Simulation summary

MgZn3 (space group Pmmn) by DFT-r2SCAN => energy width ΔE of the hyperbolic window 0.00 eV, mean ε2 over 800–2500 nm (interband only, no Drude term) 49
Na3NiO8Sn3 (space group R-3m) by r2SCAN+U => minimum Sn–O interatomic distance 2.11 angstrom, minimum Ni–O interatomic distance 2.12 angstrom, minimum Na–O interatomic distance 2.42 angstrom
C6H16Cu2N2O12 (space group P-1) by r2SCAN+rVV10 => K0 24 GPa
DyMg3 (space group Fm-3m) by DFT-r2SCAN => ε′(633 nm) -2.3, Im(ε) at 633 nm 19
AgBa2CaSr (space group P4/mmm) by DFT-r2SCAN => abs(CQ) for Sr 2.06 MHz, highest-frequency Sr NQR line 0.343 MHz, Ca-site Vzz -3.45 ×10²¹ V/m², asymmetry parameter η of the Ca EFG tensor 0.00, abs(CQ) for Ca 3.40 MHz, highest-frequency Ca NQR line 0.729 MHz
SrMg6In2 (space group P4/mmm) by DFT-r2SCAN => intraband plasma frequency 5.44 eV, rms band velocity at the Fermi level 8.74 ×10⁵ m/s, bulk resistivity × electron mean free path 15.1 ×10⁻¹⁶ Ω m², minimum plasma energy ħω_p 5.29 eV, largest principal plasma frequency 5.72 eV, resistivity scaling figure of merit ρλ for the best axis 13.8 ×10⁻¹⁶ Ω m²
AgSe2Tm (space group P212121) by DFT-r2SCAN => electron effective mass m* 0.87 m_e
AgMg2Pt (space group Pmmm) by DFT-r2SCAN => formation enthalpy -0.56 eV atom⁻¹
AgCu2Zn6 (space group C2/m) by DFT-r2SCAN => mean Bader atomic volume of copper 13.1 Å³, mean Bader atomic volume of silver 17.2 Å³, mean Bader atomic volume of zinc 13.2 Å³
CaGa2As2 (space group P2/m) by DFT-r2SCAN => electron effective mass m* 0.23 m_e
Cu6ScY2 (space group P6/mmm) by DFT-r2SCAN => intraband plasma frequency 5.37 eV, rms band velocity at the Fermi level 5.73 ×10⁵ m/s, bulk resistivity × electron mean free path 10.9 ×10⁻¹⁶ Ω m², minimum plasma energy ħω_p 4.41 eV, largest principal plasma frequency 5.79 eV, resistivity scaling figure of merit ρλ for the best axis 9.89 ×10⁻¹⁶ Ω m²
Sc2ZnAs (space group Amm2) by DFT-r2SCAN => minimum Zn–As interatomic distance 2.58 angstrom, minimum Sc–Zn interatomic distance 2.76 angstrom